1. Ru_5 cluster on graphene, lowest-energy isomer identified, without surface reaction: rev-vdW-DF2 (remark: the same calculation in r2SCAN+rVV10 missed its lab check) binding energy per atom against isolated adatoms (positive if bound) 2.19 eV, energy to detach one atom as an isolated adatom 3.58 eV, energy per atom relative to the bulk metal 3.14 eV, binding energy per atom against free atoms (positive if bound) 4.02 eV, energy to split into adsorbed clusters of 3 and 2 atoms 4.61 eV
2. Al2O3 on InGaZnO4 (both amorphous), added N atom (bonded to 1 O at 1.54 Å, 1 Al at 1.87 Å, 1 Ga at 2.05 Å and 1 In at 2.26 Å; at the interface) at an O vacancy with added NH (charge +2; 1.4 Å into the amorphous InGaZnO4 from the interface) in a stack: HSE06 ΔSCF (remark: atoms' shifts narrowly missed their lab check; one small model of the interface; includes a wider rearrangement of the stack; the passivant doesn't stay bonded at the defect) core-level N 1s binding energy (from the valence band maximum of amorphous InGaZnO4, calibrated to one measured line) 396.63 eV
3. OH-terminated amorphous SiO2 (4.1 OH nm⁻²), tetrakis(dimethylamido)zirconium adsorbed on a full inhibitor layer of (dimethylamino)trimethylsilane (bound by SiMe3(NMe2) + H* → SiC3H9* + C2H7N; 2.8 per nm²), less one molecule per cell,, 1.45 nm² surface unit cell: optB88-vdW//r²SCAN+rVV10 (remark: not checked against measurements; one patch of a glass that a learned potential made; the slab has a lower form) molecular adsorption energy (negative if bound) -1.04 eV
4. CH3* dissociation to CH2* and H* on the Ru(0001) surface at a precoverage of 6.9 CH3 nm⁻², 1.02 nm² surface supercell: harmonic transition-state theory on rev-vdW-DF2 (remark: this method missed its lab check on clean surfaces' barriers) log10 of the forward rate constant in s⁻¹ (200 °C) 7.2, log10 of the forward rate constant in s⁻¹ (300 °C) 8.2, log10 of the forward rate constant in s⁻¹ (400 °C) 8.9, log10 of the backward rate constant in s⁻¹ (300 °C, per site at unit coverages) 9.9